Simulation summary

- MgCd2Te2S [Imm2, no. 44]: r2SCAN (remark: doubtful) hole conductivity effective mass (directional harmonic mean) 0.589 mₑ
- Ga3BAs4 [P-43m, no. 215]: PBE hole conductivity effective mass (directional harmonic mean) 0.110 mₑ, maximum zone-centre phonon frequency ω_max of the modelled cell 501.1 cm-1, energy of mixing ΔE_mix (reference states: BAs and GaAs, both in space group F-43m) 114.5 meV atom⁻¹
- Ga4AlAs3PSb [Cm, no. 8]: PBEsol hole conductivity effective mass (directional harmonic mean) 0.274 mₑ, energy of mixing ΔE_mix (reference states: Ga4AlAs4Sb and Ga4AlP4Sb, both in space group Cm) -1.437 meV atom⁻¹
- WMoO6 [Pm, no. 6]: r2SCAN+rVV10 (remark: doubtful) hole conductivity effective mass (directional harmonic mean) 1.721 mₑ
- MgCdI4 [P2_1/m, no. 11]: PBE+D3 (remark: doubtful) hole conductivity effective mass (directional harmonic mean) 1.472 mₑ
- PtSe2O5 [C2/c, no. 15]: rVV10 (remark: doubtful) hole conductivity effective mass (directional harmonic mean) 1.039 mₑ
- HgGaAlO4 [R3m, no. 160]: PBEsol (remark: doubtful) hole conductivity effective mass (directional harmonic mean) 0.770 mₑ
- Al2B4PN5 [C222]: r2SCAN hole conductivity effective mass (directional harmonic mean) 0.675 mₑ, energy of mixing ΔE_mix (reference states: AlB2N3 and AlB2P3, both in space group I-4m2) 165.5 meV atom⁻¹
- gamma-Bi2Sn2O7: rSCAN hole conductivity effective mass (directional harmonic mean) 3.402 mₑ
- Ge3Sn3N8 [C2, no. 5]: PBEsol hole conductivity effective mass (directional harmonic mean) 1.499 mₑ, shear modulus (VRH average) 57.96 GPa, modulus of elasticity (Hill average) 148.2 GPa, maximum zone-centre phonon frequency ω_max of the modelled cell 802.2 cm-1
- Zn5S4Se [Imm2, no. 44]: PBEsol hole conductivity effective mass (directional harmonic mean) 0.361 mₑ
- Al2AsSb [R3m, no. 160]: PBE hole conductivity effective mass (directional harmonic mean) 0.179 mₑ, shear modulus (VRH average) 33.07 GPa, modulus of elasticity (Hill average) 82.93 GPa, C11 104.7 GPa, C12 33.30 GPa
- SrCaPCl [P4/mmm, no. 123]: rSCAN hole conductivity effective mass (directional harmonic mean) 0.231 mₑ
- Sn2S3Se [Cm, no. 8]: r2SCAN+D3(BJ) (remark: doubtful) hole conductivity effective mass (directional harmonic mean) 0.583 mₑ
- Cs2Rb2WSeO6 [P3, no. 143]: PBE hole conductivity effective mass (directional harmonic mean) 1.030 mₑ
- SnSi3SSe7 [P1]: PBE (remark: doubtful) hole conductivity effective mass (directional harmonic mean) 1.273 mₑ